Computed values

Calculations on an O atom (bonded to 2 Si at 1.61 to 1.64 Å with an angle of 140°; 3.5 Å from the defect's centre; 0.8 Å into the amorphous SiO2 from the Si/SiO2 interface at the channel's lower face) at a Si dangling bond (backed by three Si) (charge 0; spin moment 1 μB; 0.7 Å into the Si from the Si/SiO2 interface at the channel's lower face) in a stack of ZrO2/SiO2 on a (001)-oriented silicon substrate with HSE06 ΔSCF (remark: atoms' shifts narrowly missed their lab check; one small model of the interface; the mean of any spin-split line) yield a ΔE_B(O 1s) relative to the same atom in the defect-free system of -0.04 eV.
With HSE06 ΔSCF on r²SCAN geometries, we obtain for an O atom (neighbours In at 2.21 Å (which has 5 O), In at 2.29 Å (5 O), In at 2.31 Å (5 O), In at 2.39 Å (5 O); 1.84 Å from the defect) at an O vacancy (charge +2; the missing O was bonded to 4 In and 1 Zn; nearest metals In at 2.3 Å, In at 2.3 Å, Zn at 2.4 Å, In at 2.4 Å and In at 2.5 Å) in amorphous In-Zn oxide (In:Zn = 2:1) (remark: not checked against measurements; a learned potential made the glass; without the cell's charged background, about 0.2 eV higher per unit of positive charge) a ΔBE(O 1s) relative to the O mean in the defect-free film of 0.51 eV.
With HSE06 ΔSCF on r²SCAN geometries, we obtain for an O atom (neighbours Ga at 1.87 Å (which has 4 O), Ga at 1.88 Å (4 O), Ga at 1.91 Å (3 O); 2.73 Å from the defect) at interstitial H (charge -1; as H on metal; nearest metals Ga at 1.6 Å, Zn at 2.2 Å, Zn at 2.8 Å, Ga at 2.9 Å and Ga at 3.0 Å) in amorphous gallium-zinc oxide (5:1 Ga:Zn) (remark: not checked against measurements; a learned potential made the glass; usually not the lowest form at this charge; without the cell's charged background, about 0.2 eV higher per unit of positive charge) a ΔBE(O 1s) relative to the O mean in the defect-free film of 0.76 eV.
Calculations on an O atom (bonded to C, and to Hf of the surface) of intact adsorbed CO on bare monoclinic-phase HfO2 (001) substrate (adsorbate coverage of 0.95 per nm²) with HSE06 ΔSCF on r²SCAN+rVV10 geometries (remark: not checked against measurements; the surface is metastable, as it has a lower form; a bond of the surface opens) yield an O 1s binding energy shift relative to O bonded to C in gas-phase CO of -4.61 eV.
Calculations on an O atom (bonded to 2 Si at 1.57 to 1.59 Å with an angle of 161°; 2.3 Å from the defect's centre; 0.2 Å into the amorphous HfO2 from the SiO2/HfO2 interface nearest the channel's lower face) at interstitial H (charge -1; 0.3 Å into the amorphous HfO2 from the SiO2/HfO2 interface nearest the channel's lower face) in a stack of HfO2/SiO2 on Si(110) with HSE06 ΔSCF (remark: atoms' shifts narrowly missed their lab check; one small model of the interface; includes this model's interface dipole) yield a ΔBE of O 1s (reference: mean line inside the a-SiO2 on top of the channel, defect absent) of -0.98 eV.
With LAK ΔSCF on r²SCAN geometries, we obtain for an O atom (bonded to 1 Al at 1.71 Å and 1 Ta at 1.90 Å with an angle of 139°; 2.0 Å into the amorphous Al2O3 from the electrode's outer plane) in a stack of TaN(001)–amorphous Al2O3–TaN(001) junction (remark: atoms' shifts narrowly missed their lab check; one small model of the interface; the stack has a lower, rebuilt form; the shift's zero is unsure by a few tenths of an eV) an O 1s peak shift toward higher binding energy from the average position in a-Al2O3 at 3 to 5.5 Å from the metal surface of -1.85 eV.
Calculations on an O atom (bonded to 3 Si at 1.75 to 1.87 Å; 1.7 Å from the defect's centre; 4.4 Å into the amorphous SiO2 from the interface) at an O vacancy (charge +2; 5.7 Å into the amorphous SiO2 from the interface) in a stack of o-phase Hf0.5Zr0.5O2(100) on an amorphous SiO2 layer with HSE06 ΔSCF (remark: atoms' shifts narrowly missed their lab check; one small model of the interface; the alloy is an ordered stand-in; includes a wider rearrangement of the stack) yield a ΔE_B(O 1s) relative to the same atom in the defect-free system of 2.74 eV.
Calculations on an O atom (neighbours Ga at 1.81 Å (which has 4 O), Zn at 1.95 Å (4 O), Zn at 1.95 Å (4 O); 3.22 Å from the defect) at an O vacancy (charge 0; the missing O was bonded to 1 Ga and 3 Zn; nearest metals Zn at 1.4 Å, Zn at 1.8 Å, Zn at 1.9 Å, Ga at 3.0 Å and Zn at 3.4 Å) in amorphous gallium-zinc oxide (1:5 Ga:Zn) with LAK ΔSCF on r²SCAN geometries (remark: not checked against measurements; a learned potential made the glass; includes a lasting rearrangement of the glass) yield a ΔBE(O 1s) relative to the O mean in the defect-free film of -0.40 eV.
With r²SCAN ΔSCF, we obtain for an O atom (neighbours Ga at 1.85 Å (which has 4 O), Ga at 1.92 Å (4 O), Ga at 2.06 Å (4 O); 2.32 Å from the defect) at an O vacancy holding one H (charge +1; as H on metal; the missing O was bonded to 3 Ga and 1 Zn; nearest metals Ga at 1.8 Å, Ga at 2.0 Å, Ga at 2.4 Å, Zn at 2.6 Å and Ga at 3.6 Å) in amorphous In-Ga-Zn-O (In:Ga:Zn = 1:4:1) (remark: not checked against measurements; a learned potential made the glass; without the cell's charged background, about 0.2 eV higher per unit of positive charge) a ΔBE(O 1s) relative to the O mean in the defect-free film of 0.67 eV.
With r²SCAN ΔSCF, we obtain for an O atom (neighbours Zn at 2.03 Å (which has 4 O), In at 2.10 Å (5 O), In at 2.11 Å (6 O), In at 2.17 Å (6 O); 3.94 Å from the defect) at an O vacancy with one H 2.7 Å away (charge -1; as H on metal; the missing O was bonded to 1 In and 3 Zn; the metals nearest to the vacant site are Zn at 1.6 Å, Zn at 1.8 Å, In at 2.0 Å, Zn at 2.2 Å and Zn at 3.1 Å) in amorphous In-Ga-Zn-O (In:Ga:Zn = 5:1:6) (remark: not checked against measurements; a learned potential made the glass; it may ionize in a larger cell; metals trap two of the electrons, and in HSE06 such forms are almost never as stable as charge +1; without the cell's charged background, about 0.2 eV higher per unit of positive charge) a ΔBE(O 1s) relative to the O mean in the defect-free film of -0.12 eV.
Calculations on an O atom (neighbours Ga at 1.92 Å (which has 4 O), Ga at 1.93 Å (4 O), Zn at 2.22 Å (4 O), Zn at 2.25 Å (4 O); 1.72 Å from the defect) at an O vacancy (charge +2; the missing O was bonded to 2 Ga and 1 Zn; nearest metals Ga at 2.0 Å, Zn at 2.1 Å, Zn at 2.7 Å, Ga at 3.2 Å and Ga at 3.2 Å) in amorphous In-Ga-Zn-O (In:Ga:Zn = 2:3:1) with HSE06 ΔSCF on r²SCAN geometries (remark: not checked against measurements; a learned potential made the glass; includes a lasting rearrangement of the glass; without the cell's charged background, about 0.2 eV higher per unit of positive charge) yield a ΔBE(O 1s) relative to the O mean in the defect-free film of 1.18 eV.
With r²SCAN ΔSCF on HSE06 geometries, we obtain for an O atom (bonded to 2 Ga at 1.96 to 1.99 Å, 1 In at 2.07 Å and 1 Zn at 2.15 Å; 4.0 Å from the defect's centre; 2.6 Å into the amorphous InGa3Zn2O8 from the interface) at an O vacancy with 2 N in place of 2 O beside it (charge 0; 0.2 Å into the amorphous InGa3Zn2O8 from the interface) in a stack of amorphous HfO2/amorphous InGa3Zn2O8 heterostructure (remark: atoms' shifts narrowly missed their lab check; one small model of the interface; includes a wider rearrangement of the stack; atoms move off their sites) a ΔE_B(O 1s) relative to the same atom in the defect-free system of 0.76 eV.